First-principles data

Pt5NiAl9 in P3m1, no. 156, neutral vacancy on the Al sublattice (site 4 of 9), 45-atom simulation cell by DFT (PBEsol) (remark: doubtful) → density of states within about 0.4 eV of the Fermi level 0.248 states/eV per atom
Hf3Rh4In in R-3m, no. 166, neutral vacancy on the Hf sublattice (8-fold site), 32-atom simulation cell by HISS → density of states within about 0.4 eV of the Fermi level 0.524 states/eV per atom
Zr6AuSn in Pm-3, no. 200, neutral Sn-on-Zr antisite defect, 32-atom simulation cell by DFT (PBEsol) → density of states within about 0.4 eV of the Fermi level 0.909 states/eV per atom
Al2Mo3W2 in R-3m by HSEsol → density of states within about 0.4 eV of the Fermi level 0.547 states/eV per atom, energy of mixing from Al2W5 and Al2Mo5 in the R-3m structure -39.11 meV/atom
GaAl5 in P-3m1, no. 164 by DFT (LDA) → density of states within about 0.4 eV of the Fermi level 0.411 states/eV per atom
Hf2ZrC2 in R-3m, no. 166, substitutional Nb on the Zr site, 1/7 substitution by HISS → density of states within about 0.4 eV of the Fermi level 0.379 states/eV per atom
Ca2Zn2SiGe in P-6m2, neutral Ge vacancy, 24-atom cell by hybrid DFT (HSE06) → density of states within about 0.4 eV of the Fermi level 0.277 states/eV per atom
Ir4Rh in C2/m, no. 12, substitutional Ag on the Rh site, 1/6 substitution by DFT (PBEsol) → density of states within about 0.4 eV of the Fermi level 0.994 states/eV per atom
CaTi2O4 in Cmcm, no. 63, substitutional Mg on the Ca site, 1/6 substitution by MS-B86bl → density of states within about 0.4 eV of the Fermi level 0.400 states/eV per atom
Ti2GaC MAX phase in P63/mmc, no. 194, substitutional Ta on the Ti site, 1/16 substitution by hybrid DFT (HSE06) → density of states within about 0.4 eV of the Fermi level 0.262 states/eV per atom
Pt3ZrTeSe7 in P3m1, neutral Pt vacancy (site 3 of 3), 36-atom cell by HSE06+D3(BJ) → density of states within about 0.4 eV of the Fermi level 0.120 states/eV per atom
InGaAlSb3 in Amm2, no. 38, substitutional Ge on the Al site, 1/4 substitution by hybrid DFT (HSE06) → density of states within about 0.4 eV of the Fermi level 0.278 states/eV per atom